Calculated properties

NaSi (C2/c)
functional: the Wannier-Mott model (on r²SCAN's masses and permittivity)
remark: by the Wannier-Mott model
calculated Eb of the optical-gap exciton: 0.05 eV

α-NaFeO2-type SrHfN₂
functional: the Wannier-Mott model (on r²SCAN's masses and permittivity)
remark: by the Wannier-Mott model
calculated Eb of the optical-gap exciton: 0.03 eV

tetradymite-type Sb₂Te₂Se
functional: the Wannier-Mott model (on r²SCAN's masses and permittivity)
remark: by the Wannier-Mott model
calculated Eb of the optical-gap exciton: 0.00 eV

silver indium sulfide (AgInS₂) (#33)
functional: the Wannier-Mott model (on r²SCAN's masses and permittivity)
remark: by the Wannier-Mott model
calculated Eb of the optical-gap exciton: 0.03 eV

BaCdO₂ (#62)
functional: the Wannier-Mott model (on r²SCAN's masses and permittivity)
remark: by the Wannier-Mott model
calculated Eb of the optical-gap exciton: 0.16 eV

Cu₂B₂SeS₃ (#5)
functional: the Wannier-Mott model (on r²SCAN's masses and permittivity)
remark: by the Wannier-Mott model
calculated Eb of the optical-gap exciton: 0.05 eV

CuAu-ordered Ga₂AsP
functional: the Wannier-Mott model (on r²SCAN's masses and permittivity)
remark: by the Wannier-Mott model
calculated Eb of the optical-gap exciton: 0.01 eV

Ag₃InGa₂Se₆ (#82)
functional: the Wannier-Mott model (on r²SCAN's masses and permittivity)
remark: by the Wannier-Mott model
calculated Eb of the optical-gap exciton: 0.01 eV

BaInAlTe₄ (#23)
functional: the Wannier-Mott model (on r²SCAN's masses and permittivity)
remark: by the Wannier-Mott model
calculated Eb of the optical-gap exciton: 0.08 eV

Zn₄Se₃S (#215)
functional: the Wannier-Mott model (on r²SCAN's masses and permittivity)
remark: by the Wannier-Mott model
calculated Eb of the optical-gap exciton: 0.03 eV

HgCd3Se4 (P-43m)
functional: the Wannier-Mott model (on r²SCAN's masses and permittivity)
remark: by the Wannier-Mott model
calculated Eb of the optical-gap exciton: 0.01 eV

monoclinic palladium diselenide
functional: the Wannier-Mott model (on r²SCAN's masses and permittivity)
remark: by the Wannier-Mott model
calculated Eb of the optical-gap exciton: 0.00 eV

CaZrN₂ (#166)
functional: the Wannier-Mott model (on r²SCAN's masses and permittivity)
remark: by the Wannier-Mott model
calculated Eb of the optical-gap exciton: 0.03 eV

InRhO₃ perovskite
functional: the Wannier-Mott model (on r²SCAN's masses and permittivity)
remark: by the Wannier-Mott model
calculated Eb of the optical-gap exciton: 0.06 eV

Ba2Si5N8 (Pmn21)
functional: G0W0 with the Bethe-Salpeter equation (from r²SCAN)
calculated Eb of the optical-gap exciton: 0.46 eV

Zn3BeSe4 (I-42m)
functional: the Wannier-Mott model (on r²SCAN's masses and permittivity)
remark: by the Wannier-Mott model
calculated Eb of the optical-gap exciton: 0.04 eV

Mo₂Te₃Se (#156)
functional: the Wannier-Mott model (on r²SCAN's masses and permittivity)
remark: by the Wannier-Mott model
calculated Eb of the optical-gap exciton: 0.03 eV

Bi₂TeO₆ (#64)
functional: the Wannier-Mott model (on r²SCAN's masses and permittivity)
remark: by the Wannier-Mott model
calculated Eb of the optical-gap exciton: 0.22 eV